a learned potential, harmonic, on a structure that the potential relaxed and DFT didn't gives SrMg2Sn2 in P4/nmm (element: Sr) a frequency of the softest zone-centre optic mode with a machine-learning interatomic potential (negative when imaginary) of -25 1/cm, a highest zone-centre mode wavenumber from an ML force field neglecting LO/TO splitting of 297 1/cm, a lowest phonon frequency at cell-doubling wavevectors from a machine-learning potential (negative if imaginary) of -30 1/cm, a frequency of the most unstable phonon mode with a machine-learned interatomic potential (negative, or 0 if all modes are stable) of -30 1/cm and a MLIP maximum phonon frequency of 298 1/cm.
PET-OMAD, harmonic (on a structure that the potential relaxed and DFT didn't) predicts that rubidium cadmium phosphide (Rb4CdP2) in R-3m (element: Rb) has a frequency of the softest zone-centre optic mode with a machine-learning interatomic potential (negative when imaginary) of 34 1/cm, a highest zone-centre mode wavenumber from an ML force field neglecting LO/TO splitting of 344 1/cm, a lowest phonon frequency at cell-doubling wavevectors from a machine-learning potential (negative if imaginary) of 19 1/cm, a frequency of the most unstable phonon mode with a machine-learned interatomic potential (negative, or 0 if all modes are stable) of 0 1/cm, a MLIP maximum phonon frequency of 368 1/cm and an average phonon frequency from a machine-learning interatomic potential of 100 1/cm.
a learned potential, harmonic, on a structure that the potential relaxed and DFT didn't gives BiB3S6 in Cc a frequency of the softest zone-centre optic mode with a machine-learning interatomic potential (negative when imaginary) of 25 1/cm, a highest zone-centre mode wavenumber from an ML force field neglecting LO/TO splitting of 985 1/cm, a lowest phonon frequency at cell-doubling wavevectors from a machine-learning potential (negative if imaginary) of 14 1/cm, a frequency of the most unstable phonon mode with a machine-learned interatomic potential (negative, or 0 if all modes are stable) of 0 1/cm, a MLIP maximum phonon frequency of 995 1/cm and an average phonon frequency from a machine-learning interatomic potential of 365 1/cm.
PET-OMAD, harmonic (on a structure that the potential relaxed and DFT didn't) predicts that L10 PtZn (element: Zn) has a frequency of the softest zone-centre optic mode with a machine-learning interatomic potential (negative when imaginary) of 157 1/cm, a highest zone-centre mode wavenumber from an ML force field neglecting LO/TO splitting of 201 1/cm, a lowest phonon frequency at cell-doubling wavevectors from a machine-learning potential (negative if imaginary) of 52 1/cm, a frequency of the most unstable phonon mode with a machine-learned interatomic potential (negative, or 0 if all modes are stable) of 0 1/cm, a MLIP maximum phonon frequency of 217 1/cm and an average phonon frequency from a machine-learning interatomic potential of 137 1/cm.
PET-MAD, harmonic (on a structure that the potential relaxed and DFT didn't) gives the In-Pb compound InPb3 in Pm-3m a frequency of the softest zone-centre optic mode with a machine-learning interatomic potential (negative when imaginary) of 23 1/cm, a highest zone-centre mode wavenumber from an ML force field neglecting LO/TO splitting of 67 1/cm, a lowest phonon frequency at cell-doubling wavevectors from a machine-learning potential (negative if imaginary) of 14 1/cm, a frequency of the most unstable phonon mode with a machine-learned interatomic potential (negative, or 0 if all modes are stable) of 0 1/cm, a MLIP maximum phonon frequency of 72 1/cm and an average phonon frequency from a machine-learning interatomic potential of 47 1/cm.
PET-MAD, harmonic (on a structure that the potential relaxed and DFT didn't) gives the La-Pt-Au compound LaPt2Au3 in P6/mmm (element: La) a frequency of the softest zone-centre optic mode with a machine-learning interatomic potential (negative when imaginary) of 27 1/cm, a highest zone-centre mode wavenumber from an ML force field neglecting LO/TO splitting of 201 1/cm, a lowest phonon frequency at cell-doubling wavevectors from a machine-learning potential (negative if imaginary) of 12 1/cm, a frequency of the most unstable phonon mode with a machine-learned interatomic potential (negative, or 0 if all modes are stable) of 0 1/cm, a MLIP maximum phonon frequency of 217 1/cm and an average phonon frequency from a machine-learning interatomic potential of 92 1/cm.
a learned potential, harmonic, on a structure that the potential relaxed and DFT didn't predicts that Na3VO4 in R3c has a frequency of the softest zone-centre optic mode with a machine-learning interatomic potential (negative when imaginary) of 36 1/cm, a highest zone-centre mode wavenumber from an ML force field neglecting LO/TO splitting of 854 1/cm, a lowest phonon frequency at cell-doubling wavevectors from a machine-learning potential (negative if imaginary) of 59 1/cm, a frequency of the most unstable phonon mode with a machine-learned interatomic potential (negative, or 0 if all modes are stable) of 0 1/cm, a MLIP maximum phonon frequency of 915 1/cm and an average phonon frequency from a machine-learning interatomic potential of 329 1/cm.